DFT results

[HISS] H interstitial in the interfacial region of amorphous SiO2 on the (010) surface of β-Ga2O3, 1.6 Å from interface 2 in a-SiO2, bonded to 1 O for q = +1 and to 1 Ga for q = -1 (remark: one site in one model; shallow levels aren't counted; its depth differs with its charge): stable charge state at EF = VBM of β-Ga2O3 = 1 e, stable charge state at EF = CBM of β-Ga2O3 = -1 e